compound; space group; system; functional; result; expt.
Cu₂CdSnTe₄; I4̄2m; uniaxial strain ε = -1.6% along [001]; revPBE0; V/N 31 Å3/atom; -
Al₅PN₂Sb₂; Imm2; -; r2SCAN meta-GGA; "density 4.001 g/cm3; mean distance to the closest neighbouring atom 2.171 angstrom; unit cell dimension a 3.583 angstrom; cell length b 3.629 angstrom; lattice constant c 27.92 angstrom; mean distance between the nitrogen site and the 4 closest atoms 1.980 angstrom"; -
CdBiSbTe; R3m; -; PET-OMat-S (machine-learned potential); V/N 41 Å3/atom; -
Sc2N; I41/amd; -; DFT (PBEsol); "density of states within about 0.2 eV of the Fermi energy 0.982 states/eV per atom; shear modulus (VRH average) 79.37 GPa; polycrystalline Young's modulus (Hill) 194.8 GPa; second-order elastic constant C11 238.4 GPa; second-order elastic constant C12 66.12 GPa; second-order elastic constant C13 76.95 GPa"; -
Al₅N₂As₃; Cm; -; PET-OMAD-S (machine-learned potential); formation energy per atom -0.6 eV atom⁻¹; -
TaPdIn; Cmcm; -; HISS; density of states within about 0.2 eV of the Fermi energy 0.261 states/eV per atom; -
Be₂SnSiAs₄; I4̄; -; r²SCAN+rVV10; electron band mass 0.29 m_e; -
L12 ZrAl₃; -; -; r2SCAN meta-GGA; "unit cell dimension a 4.085 angstrom; density 4.194 g/cm3; mean distance to the closest neighbouring atom 2.889 angstrom; shortest Zr–neighbor distance in the first coordination shell 2.889 angstrom; d_max from Zr to its first coordination shell 2.889 angstrom"; "a = 4.073 Å (L1_2); ZrAl3 (tetragonal, I4/mmm): density 4.1 g/cm³"
TaTiSi; Cmcm; -; MACE-MPA-0 (machine-learned potential); V/N 16 Å3/atom; -
Sn2GeSi5; R3m; -; r2SCAN meta-GGA; "unit cell dimension a 4.061 angstrom; lattice constant c 40.05 angstrom; density 3.923 g/cm3; mean distance to the closest neighbouring atom 2.433 angstrom"; -
SrAu₂; Fd3̄m; lattice parameters set to SrPd₂ values; HSE06 hybrid DFT; theoretical E_g 0.0 eV; -
AlVO₄; Cmcm; -; HSE06+BSE; "E_b^exc of the direct-exciton ground state 1.277 eV; lowest optically allowed excitonic transition energy 3.470 eV; n_BSE(589 nm) 2.099"; -